First-principles data

crystal & space group & case & method & result \\
\hline
TiTaB$_{4}$ & P6/mmm, No. 191 & - & r2SCAN+rVV10 & out-of-plane (c-axis) ρλ product 8.358 10⁻¹⁶ Ω m² \\
Zr$_{2}$YMgC & P4/mmm, No. 123 & - & DFT-r2SCAN & out-of-plane (c-axis) ρλ product 19.86 10⁻¹⁶ Ω m² \\
CaAuGe & P63/mmc & on the lattice of CaPtGe & DFT-r2SCAN & out-of-plane (c-axis) ρλ product 11.89 10⁻¹⁶ Ω m² \\
InZrSi$_{2}$ & P4/mmm, No. 123 & in the ZrInAl$_{2}$ lattice & DFT-r2SCAN & out-of-plane (c-axis) ρλ product 10.02 10⁻¹⁶ Ω m² \\
HfNi2Si2 & I4/mmm & -1% uniaxial strain along [001] & DFT-r2SCAN & out-of-plane (c-axis) ρλ product 7.160 10⁻¹⁶ Ω m²; E$_{strain}$ 0.639 meV per atom; uniaxial stress σ (positive in tension) -1.705 GPa \\
Y3RuNi2 & P4/mmm & - & DFT-r2SCAN & out-of-plane (c-axis) ρλ product 9.881 10⁻¹⁶ Ω m² \\
Ta3W2 & I4/mmm & - & DFT-PBEsol & out-of-plane (c-axis) ρλ product 8.471 10⁻¹⁶ Ω m² \\
Nb$_{3}$AsP$_{2}$ & P$\bar{6}$m2, No. 187 & - & DFT-r2SCAN & out-of-plane (c-axis) ρλ product 34.17 10⁻¹⁶ Ω m² \\